Computed values

| formula | case | functional | remark | infrared intensity (per cell, summed over both in-plane directions) [km/mol] |
|---|---|---|---|---|
| amorphous SiO2 with 4.1 OH per nm² | band of the bend of OH bonded to Si (mixed with the Si-O stretch of OH bonded to Si; motion of the slab's own bonds; the 3rd highest in wavenumber of 3 such; 2 modes per cell) at the reacting site before the step O-H* + SiMe3(NC4H8) → O-SiMe2(NC4H8)* + CH4, 1.5 nm² cell | DFT (PBEsol) | not checked against measurements; one small patch, and a learned potential made the glass; rough, from few k-points | 960 |